Simulation summary

Q: What does HSE06, on the structure from r2SCAN+U give for monoclinic Li4NiFe3(PO4)4 (Pm)?
A: The electronic permittivity is 2.93.

Task: estimate the r2SCANh result for Ba3SrO4 (Pm-3m).
Answer: electronic permittivity 3.64, lowest optical vibration at Γ -71 cm⁻¹ and highest vibration at Γ, with the longitudinal shift 430 cm⁻¹

Q: What does r2SCANh give for Sr3W2O9 (C2/c)?
A: The electronic permittivity is 4.11, the lowest optical vibration at Γ is 32 cm⁻¹ and the highest vibration at Γ, with the longitudinal shift is 916 cm⁻¹.

Task: estimate the r²SCAN result for orthorhombic Sr4GaON3 (Pbca).
Answer: electronic permittivity 5.21, lowest optical vibration at Γ 24 cm⁻¹, highest vibration at Γ, with the longitudinal shift 707 cm⁻¹ and mean frequency of the polar vibrations 103 cm⁻¹

Q: What does HSE06 give for tetragonal Li2BaGeS4 (I-42m)?
A: The electronic permittivity is 4.38, the lowest optical vibration at Γ is 91 cm⁻¹ and the highest vibration at Γ, with the longitudinal shift is 438 cm⁻¹.

Task: estimate the r²SCAN result for scheelite-type ScVO4 (I41/a).
Answer: electronic permittivity 5.53, lowest optical vibration at Γ 185 cm⁻¹, highest vibration at Γ, with the longitudinal shift 914 cm⁻¹ and mean frequency of the polar vibrations 262 cm⁻¹

Q: What does HSE06, on the structure from r2SCAN+U give for Sr4V4O11 (Pm)?
A: The electronic permittivity is 5.61.

Q: What does r2SCAN0 give for rhombohedral Ba2LuBiO6 (R-3)?
A: The electronic permittivity is 3.94, the lowest optical vibration at Γ is 18 cm⁻¹ and the highest vibration at Γ, with the longitudinal shift is 744 cm⁻¹.

Q: What does HSE06 give for Bi2Te2O5(TeO3)2 (P21/c)?
A: The electronic permittivity is 4.54, the lowest optical vibration at Γ is 21 cm⁻¹ and the highest vibration at Γ, with the longitudinal shift is 801 cm⁻¹.

Task: estimate the HSE06, on the structure from r2SCAN result for trigonal SrRu2O6 (P-31m).
Answer: electronic permittivity 6.36

Task: estimate the HSE06, on the structure from r2SCAN+rVV10 result for monoclinic Na2MnSnS4 (C2).
Answer: electronic permittivity 4.66

Task: estimate the HSE06 result for orthorhombic CdAlSbTe (Pmn21).
Answer: electronic permittivity 8.55, lowest optical vibration at Γ 36 cm⁻¹ and highest vibration at Γ, with the longitudinal shift 330 cm⁻¹

Q: What does HSE06 give for La2TiO5 (Pnma)?
A: The electronic permittivity is 3.94, the lowest optical vibration at Γ is 56 cm⁻¹ and the highest vibration at Γ, with the longitudinal shift is 873 cm⁻¹.

Q: What does HSE06, on the structure from r2SCAN+U give for jimboite (Mn3(BO3)2)?
A: The electronic permittivity is 3.30.

Task: estimate the r²SCAN result for Ag3TaTe4 (P-43m).
Answer: electronic permittivity 6.73

Task: estimate the HSE06 result for Na3HfNbSi3O12 (Cc).
Answer: electronic permittivity 2.92, lowest optical vibration at Γ 37 cm⁻¹ and highest vibration at Γ, with the longitudinal shift 1149 cm⁻¹

Task: estimate the HSE06, on the structure from r2SCAN+U result for ZrWO4 (I41/amd).
Answer: electronic permittivity 5.42

Q: What does r2SCAN0 give for monoclinic Sr(IO3)2·H2O (P21/c)?
A: The electronic permittivity is 2.86, the lowest optical vibration at Γ is 26 cm⁻¹ and the highest vibration at Γ, with the longitudinal shift is 3793 cm⁻¹.

Task: estimate the r2SCAN0 result for HfB2O5 (P21/c).
Answer: electronic permittivity 3.49, lowest optical vibration at Γ 117 cm⁻¹ and highest vibration at Γ, with the longitudinal shift 1360 cm⁻¹

Q: What does HSE06 give for orthorhombic TaO(PO4) (Pnma)?
A: The electronic permittivity is 3.18, the lowest optical vibration at Γ is 14 cm⁻¹ and the highest vibration at Γ, with the longitudinal shift is 1271 cm⁻¹.

Q: What does r2SCANh give for monoclinic HgSc2O4 (C2/m)?
A: The electronic permittivity is 4.79, the lowest optical vibration at Γ is 30 cm⁻¹ and the highest vibration at Γ, with the longitudinal shift is 755 cm⁻¹.

Q: What does HSE06 give for tetragonal HfGe2O6 (P42/mnm)?
A: The electronic permittivity is 4.02, the lowest optical vibration at Γ is 75 cm⁻¹ and the highest vibration at Γ, with the longitudinal shift is 863 cm⁻¹.

Q: What does HSE06, on the structure from r2SCAN+U give for rhombohedral Mg8Mn3O11 (R-3m)?
A: The electronic permittivity is 3.38.

Task: estimate the r2SCAN+U result for orthorhombic Ga2Mo3O12 (Pbcn).
Answer: electronic permittivity 3.24